crystal; space group; system; functional; result
Sr3Al2N4; Pnna; -; r²SCAN; "elastic shear modulus 49 GPa; E 126 GPa"
Cd3Sn2TeI4Br4; P-3m1; -; G0W0@r²SCAN (with r²SCAN's spin-orbit coupling added); "calculated lowest direct energy gap at the G0W0 level including spin–orbit interaction 2.11 eV; calculated difference between the direct and fundamental band gaps (G0W0+SOC) 0.02 eV"
barium gold zirconium oxide (Ba24AuZr5O36); #2; -; r²SCAN0; atomic volume 18 Å³/atom
palladium rhodium telluride (Pd2RhTe3); #62; -; r²SCAN; magnetic moment per atom 0.0 μB per atom
Th3AsSe2; #71; -; r²SCAN; atomic volume 27 Å³/atom
La5Mg; P4/mmm; -; r²SCAN; "maximum local magnetic moment 0.30 μB; saturation magnetic polarisation J_s 0.00 T; absolute value of the spin polarization at E_F 0.00 %"
thallium gallium titanium oxide (Tl9GaTi3O12); #6; -; r²SCAN; bulk modulus 21 GPa
Nb3Cu2Pb2 intermetallic; #139; -; r²SCAN; "mass per unit volume 9.72 g/cc; energy above the convex hull of competing phases 109 meV atom⁻¹; crystal binding energy relative to isolated atoms 4.58 eV atom⁻¹; D(E_F) 0.60 per eV per atom"
BaZn(PO4)F; #14; -; GGA-PBEsol; atomic volume 15 Å³/atom
strontium ruthenium oxide (SrRuO4); #88; -; r²SCAN; "elastic shear modulus 27 GPa; E 73 GPa"
gallium ferrite; #12; (100) slab, slab: large; the study of adsorption in HSE06 (starting from r²SCAN's structures); NH3 adsorption energy (HSE06) -0.64 eV
Y7As3Se6; #148; -; r²SCAN; "mass per unit volume 5.00 g/cc; energy above the convex hull of competing phases 6 meV atom⁻¹; crystal binding energy relative to isolated atoms 5.34 eV atom⁻¹"
SrRuIn4 intermetallic; #51; (012) slab; r²SCAN; γ_surf 0.8 J/m^2
lithium copper vanadium sulfide (Li2CuVS4); #121; (101) slab; r²SCAN; γ_surf 0.2 J/m^2
NiPt6Zn2 intermetallic; #139; -; r²SCAN; ΔH_f -0.3 eV atom⁻¹
Sn3O2Br2; #63; -; r²SCAN+rVV10; atomic volume 24 Å³/atom